Compound & System & Theory & Remark & log10 of the net rate per site in s⁻¹ at 250 °C, ignoring competing reactions & log10 of the net rate per site in s⁻¹ at 400 °C, ignoring competing reactions & log10 of the net rate per site in s⁻¹ at 550 °C, ignoring competing reactions \\
\hline
Mo(110) (clean surface) & reaction MoCl5 → MoCl4* + Cl* at a full inhibitor layer of acetylacetone (enol) (bound by Hacac → C5H7O2* + ½ H2; 3.3 per nm²), lateral cell area 1.54 nm², under 10 Pa of gas & transition-state theory on r2SCAN+rVV10 & not checked against measurements; a product has no bond to the surface, and might desorb; each molecule is taken to wait as the bound ion; from a constrained structure, not a true saddle; the adsorbed precursor is ionized, so this holds only at about one per cell; the product can fall back, so it assumes a further step that takes 1 s; the top may be a constrained point on the way into the layer; with estimated vibrations & -4.8 & -4.1 & -5.4 \\